Simulation summary

- PtF4 (Fdd2), interstitial F: r2SCAN with HSE06 band edges unpaired electron number in the q = +1 state 0.00, unpaired electron number in the q = 0 state 1, unpaired electron number in the q = -1 state 0.00
- K2AgSb3O9 (Pn-3), O vacancy, site 12f at 0.61 0.25 0.25: r2SCAN with HSE06 band edges (remark: further charges may be stable) unpaired electron number in the q = +2 state 0.00, unpaired electron number in the q = +1 state 1, unpaired electron number in the q = 0 state 0.00